Computed values

compound & system & functional & remark & log10 of the zero-point-corrected forward rate per second (at 125 °C) & log10 of the zero-point-corrected forward rate per second (at 400 °C) \\
\hline
regular O atom near the interface of SiO2 on Si0.75Ge0.25(001) strained to Si & 0.5 Å into the amorphous SiO2 from interface 2, total charge +1, reaction: H in a bond of the channel → H on the interface's O & HISS + transition-state theory with a kT/h prefactor & one path at one site in one model; an end point may not be fully relaxed; more than one step, with one saddle converged; the reactants have a lower arrangement; not checked against measurements & -4.7 & 2.7 \\